Calculations on a freestanding nanosheet of polar Pmn2_1-phase HfO2 with (100) faces and 5 cation layers (indexed on a 3.4 × 5.1 × 3.8 Å cell, bare) with LDA on r2SCAN+rVV10 geometries (remark: not checked against measurements) yield a γ_surf (mean of both faces) of 2.14 J/m², an energy difference E − Em (m: bulk monoclinic P21/c phase) of 1137.9 meV per cation, a relative energy of the parent bulk polymorph, referenced to bulk monoclinic P21/c of 101.0 meV per cation and an absolute vacuum-level difference between the two surfaces of 0.00 eV.
With TASK on r2SCAN geometries, we obtain for InP (F-43m) with Sn on 3.12% of the In sites (6.1×10²⁰ cm⁻³) (periodic array of neutral dopants, at the undoped r2SCAN+rVV10 lattice, no spin-orbit coupling) (remark: not checked against measurements; its carriers are neither clearly free nor bound) a total moment μ_tot per dopant of 0.68 μ_B, a magnetisation projected onto the Sn atom of 0.12 μ_B and a magnetic moment on the ligands of Sn of 0.22 μ_B.
With r2SCAN+rVV10, we obtain for the reaction [C7H17NO2Si]H* + Hf(NMe2)4 → [C7H17NO2Si]Hf(NMe2)3* + HNMe2 (Hf(NMe2)4 = tetrakis(dimethylamido)hafnium) at a full inhibitor layer of (3-aminopropyl)triethoxysilane (bound by APTES + H* → SiC7H18NO2* + C2H6O; 1.4 per nm²), less one molecule per cell, on non-crystalline SiO2 with 4.1 surface OH groups per square nanometer (1.45 nm² cell) (remark: not checked against measurements; one patch of a glass that a learned potential made; other bonds change too; the slab has a lower form) an adsorbed-product state energy with respect to the isolated reactants of -0.96 eV and a ΔE_rxn (separated reactants → separated products) of -0.23 eV.
Calculations on a native nitrogen interstitial neighboring aluminum replacing gallium in wurtzite gallium(III) nitride (P63mc, No. 186) (charge +2, spin 1/2, about C1 symmetry, nucleus: Al with 4 N at 1.84 to 1.91 Å, part of the defect, 1.91 Å from the atom with the most spin) with r2SCAN on HSE06 geometries yield a quadrupole coupling constant CQ(²⁷Al) of 18.4 MHz and a spin-up minus spin-down electron count in the atom's Voronoi cell of 0.011 electrons.